{"formula": "Cu₄AgSn intermetallic", "sg": "C2/m, No. 12", "xc": "r2SCAN", "density of states within about 0.2 eV of the Fermi level [states/eV per atom]": 0.271}
{"formula": "YFeC2", "sg": "Amm2", "xc": "PBEsol", "Poisson's ratio (Hill average)": 0.291, "longitudinal speed of sound in a polycrystal [km/s]": 7.007, "transverse speed of sound in a polycrystal [km/s]": 3.804, "elastic Debye temperature [K]": 555.1}
{"formula": "ordered Na₀.₂₅Li₀.₇₅O", "sg": "P1̄, No. 2", "case": "ordered, space group P1̄, 56% unlike pairs", "xc": "HSE06+BSE", "remark": "doubtful: the cells may differ in a second way, such as a distortion that only some of them made, so their differences needn't come from the stated change", "binding energy of the lowest direct exciton [eV]": 3.178}
{"formula": "Hf₅Fe₄Al intermetallic", "sg": "P4/mmm, No. 123", "xc": "MACE-MPA-0 (machine-learned potential)", "elastic constant C44 [GPa]": 65.32, "Poisson's ratio (Hill average)": 0.299, "longitudinal speed of sound in a polycrystal [km/s]": 4.247, "transverse speed of sound in a polycrystal [km/s]": 2.275, "elastic Debye temperature [K]": 299.4}
{"formula": "MoTaSi₃C₅", "sg": "P3m1, No. 156", "xc": "PET-OMat-S (machine-learned potential)", "lowest optical phonon at the zone centre (negative if imaginary) [cm⁻¹]": 51.71}
{"formula": "Sr₂MgGa₃ intermetallic", "sg": "Cm, No. 8", "xc": "PBEsol", "volume [Å³ per atom]": 24.5}
{"formula": "ordered Mo₀.₅W₀.₅Ge₂", "sg": "F222, No. 22", "xc": "r2SCAN", "density of states within about 0.2 eV of the Fermi level [states/eV per atom]": 0.393}
{"formula": "HfSn3O8", "sg": "C2/m", "xc": "r2SCAN", "calculated band gap [eV]": 2.70}